[PBE+D2] Ge2CSi3N8 [Pm] (remark: doubtful: it includes the strain energy of another functional's geometry): Ge3Si3N8–C3Si3N8 mixing energy (Pm endmembers as reference) = -6.526 meV/atom